Computed values

According to harmonic transition-state theory on optB88-vdW//rev-vdW-DF2, the reaction Ru(EtCp)(dmpd)* → Ru(cyclo[C(CHCH3)CHCHCHCH])(dmpd)* + H* on Ru(0001) precovered with 7.5 CO per nm² (1.59 nm² cell, dmpd: 2,4-dimethylpentadienyl) (remark: the same calculation in rev-vdW-DF2 missed its lab check on clean surfaces' barriers; any barrier to entering the layer is left out; may be too fast, as any rise to the separated fragments isn't counted) has a log10(reaction probability per collision from the gas) at 300 °C, site blocking by the layer ignored of 0.0.